Calculated properties

When Al2 As1 Ga3 N3 Sb1 in Cm is calculated with PET-OMat-S (machine-learned potential) (remark: doubtful: the cell and its end members may not have kept one structure), the energy of mixing from Ga3Al2N3As2 and Ga3Al2N3Sb2 in the Cm structure is 54.25 meV/atom.